DFT results

## AgAlTe2 [I-42d], temperature: 300
Boltzmann equation in r2SCAN+rVV10 results
mean lattice thermal conductivity at 300 K by the Boltzmann equation in r2SCAN: 1.51 W/(m K)
lattice thermal conductivity in its worst direction at 300 K by the Boltzmann equation in r2SCAN: 1.43 W/(m K)
ratio of the best direction's lattice thermal conductivity to the worst's at 300 K by the Boltzmann equation in r2SCAN: 1.08
mean width of the phonons, as a share of their frequency, at 300 K by the Boltzmann equation in r2SCAN: 2.73 %
share of the lattice thermal conductivity that is tunnelling between modes at 300 K by the Boltzmann equation in r2SCAN: 5.68 %

## BaMgZn2 [Pnma]
anisotropic Eliashberg theory in r2SCAN results
superconducting temperature by anisotropic Eliashberg theory in r2SCAN: 0.8 K

## PdTl<sub>2</sub> [I4/mcm], (110)-oriented surface
r²SCAN results
work function: 3.75 eV

## Sc4CoRu [I422]
r²SCAN results
bulk modulus: 88 GPa